DFT results

[HSE06] HfO2 (Pca21), H interstitial next to Hf-site Ti, charge +2, spin 1/2, about C1 symmetry, nucleus: O with 1 Ti at 1.89 Å and 2 Hf at 2.23 to 2.55 Å, 2.23 Å from the atom with the most spin (remark: the electron may be partly the host's own): isotropic ¹⁷O hyperfine constant A_iso = -51.8 MHz, uniaxial hyperfine constant b of the oxygen-17 nucleus (A∥ = a + 2b) = -72.6 MHz, electric quadrupole interaction constant eQV_zz/h of O-17 = -6.68 MHz, quadrupolar asymmetry parameter ηQ = 0.48, site spin magnetisation (Voronoi-cell integration) = 0.457 electrons, Ns↑ − Ns↓ in the atom's PAW sphere = 0.010 electrons